First-principles data

Be3Cd3SeTe5 [P3m1] | PET-MAD-S 1.6 (machine-learned potential) | Hill shear modulus 18.49 GPa | modulus of elasticity (Hill average) 48.86 GPa | elastic modulus C11 63.89 GPa | elastic modulus C12 33.91 GPa | elastic modulus C13 28.48 GPa | elastic modulus C33 107.6 GPa
Ga3HfZn3 [R-3m] | PET-MAD-S 1.6 (machine-learned potential) | Hill shear modulus 46.93 GPa | modulus of elasticity (Hill average) 118.6 GPa | elastic modulus C11 167.0 GPa | elastic modulus C12 53.21 GPa | elastic modulus C13 42.36 GPa | elastic modulus C33 145.6 GPa
S6ScY3 [Cm] | PET-OMAD-S+D3(BJ) (machine-learned potential) | Hill shear modulus 23.92 GPa | modulus of elasticity (Hill average) 61.34 GPa | largest normal-mode wavenumber at the simulation cell's Brillouin-zone center 335.0 cm^-1 | energy relative to the composition-weighted average of Sc2S3 and Y2S3 in their P-3m1 forms 11.51 meV atom⁻¹ | Poisson's ratio (Hill) 0.282
Cu2In4PSbSe4 [C222] | PET-OMat-S (machine-learned potential) | Hill shear modulus 21.03 GPa | modulus of elasticity (Hill average) 55.27 GPa | Poisson's ratio (Hill) 0.314 | polycrystalline longitudinal sound velocity 3.804 km s⁻¹ | polycrystalline transverse sound velocity 1.980 km s⁻¹ | Debye temperature (elastic) 219.3 K
ordered Ga2Sb0.5As0.5Bi [I-4] | PBEsol | Hill shear modulus 27.35 GPa | modulus of elasticity (Hill average) 69.30 GPa | largest normal-mode wavenumber at the simulation cell's Brillouin-zone center 233.4 cm^-1 | energy relative to the composition-weighted average of Ga2SbBi and Ga2AsBi in their I-42d forms 4.410 meV atom⁻¹ | Poisson's ratio (Hill) 0.267 | polycrystalline longitudinal sound velocity 3.628 km s⁻¹
GaGeAs [R-3m] | PBEsol | Hill shear modulus 42.66 GPa | modulus of elasticity (Hill average) 105.3 GPa | elastic modulus C11 124.6 GPa | elastic modulus C12 39.45 GPa | elastic modulus C13 28.03 GPa | elastic modulus C33 155.0 GPa
KScTe2 [R3m] | SevenNet-0 (machine-learned potential) | Hill shear modulus 4.79 GPa | modulus of elasticity (Hill average) 13.43 GPa | elastic modulus C11 35.22 GPa | elastic modulus C12 13.84 GPa | elastic modulus C13 14.81 GPa | elastic modulus C33 50.99 GPa
CdF6Ru [R-3] | SevenNet-l3i5 (machine-learned potential) | Hill shear modulus 11.19 GPa | modulus of elasticity (Hill average) 27.75 GPa | elastic modulus C11 29.08 GPa | elastic modulus C12 3.92 GPa | elastic modulus C13 16.92 GPa | elastic modulus C33 38.81 GPa